Simulation summary

formula & symmetry & system & functional & result \\
\hline
hexagonal Pd3Ru3GeSi2 & P-6, #174 & - & PBE & electronic DOS in a window of about ±0.2 eV centered on the Fermi energy 0.880 states/eV per atom; spin polarization near the Fermi level -1.06 %; maximum spin magnetic moment on a single atom 0.266 Bohr magnetons \\
tetragonal Cr2PCl & P-4m2, #115 & - & PBE & mean atomic volume 21.6 Å3/atom \\
orthorhombic La2WO6 & P2_12_12_1, #19 & uniaxial [010] strain of +2% & r2SCAN & total energy per atom referenced to zero strain 2.133 meV/atom; uniaxial stress σ (positive in tension) 2.559 GPa \\
hexagonal Zr2WC & P6_3/mmc, #194 & - & PBEsol & mass density 9.813 g/cm^3; average nearest-neighbour interatomic distance 2.447 Å; cell length a 3.137 Å; c-axis lattice parameter 15.03 Å; average distance from the W site to its 12 nearest neighbors 3.074 Å \\